First-principles data

When one impact of a neutral 25 eV Ar atom on Si(111), with one H on each top Si atom (incident along the normal, aimed at a point 0.1 Å from the highest Si atom, on a line that passes 0.10 Å from H 1.5 Å above the top and 0.10 Å from Si at the top, slab at 0 K, depths below the host's highest atom, negative above it) is calculated with r2SCAN molecular dynamics (remark: one trajectory, not a mean), the ΔPE at 349 fs is 11.26 eV. When the recoil ejection of F from the surface of reconstructed bare monoclinic HfO2(001) with O then replaced by 2 F at 8.5 per nm² (F atom 2.54 Å below the topmost atom, with 3 F-Hf bonds to the surface, 16.88 eV recoil along the outward surface normal, 1.06 nm² cell, 0 K, single trajectory) is calculated with r2SCAN molecular dynamics, the ΔPE at 4.15 fs is 0.68 eV, the ΔPE at 8.45 fs is 2.76 eV, the ΔPE at 12.41 fs is 5.73 eV, the ΔPE at 18.17 fs is 6.42 eV, the ΔPE at 26.01 fs is 6.31 eV and the ΔPE at 34.91 fs is 8.13 eV.